Calculated properties

Formula, Case, Functional, Remark, "Core-level Zn 2p3/2 binding energy (from the vacuum level of the adsorbate-free surface, calibrated to one measured line) [eV]"
hydroxylated wurtzite ZnO(0001) surface with 5.6 OH per nm² in bridge sites, "surface Zn atom (bonded to 3 O, and to N of the adsorbate; 1.2 Å below the adsorbate-free surface's top heavy atom; one of 2 alike) beside the adsorbed product of the step O-H* + Hf(NMe2)4 → O-Hf(NMe2)3* + HNMe2, θ = 0.92 nm⁻²", PBEsol ΔSCF on r2SCAN+rVV10 geometries, "its lab check passed, but had no case like this; the slab has an unscreened polarization field; the slab's own field lowers the top's lines by roughly 0.2 eV against the substrate's; its calibration, in a metal, may not carry over; the product may have lower forms", 1024.12